| Formula | Case | Method | Remark | Quadrupole interaction constant eQV_zz/h for zirconium-91 [MHz] |
|---|---|---|---|---|
| monoclinic ZrO<sub>2</sub> | Pt replacing Zr (Pt<sub>Zr</sub>), charge +1, spin 1/2, about C1 symmetry, nucleus: Zr with 7 O at 2.04 to 2.34 Å, 2.34 Å from the atom with the most spin | r2SCAN on HSE06 geometries | not checked against measurements | -39.3 |